DFT results

crystal	case	functional	remark	stable charge state at the VBM of amorphous InGaZn4O7 [e]	stable charge state at the CBM of amorphous InGaZn4O7 [e]
Zn on Al's site near the interface of amorphous Al2O3 on amorphous InGaZn4O7	5.1 Å into the amorphous Al2O3 from interface 2, at a site bonded to 5 O	TASK	one site in one model; shallow levels aren't counted; includes a wider rearrangement of the stack	1	-1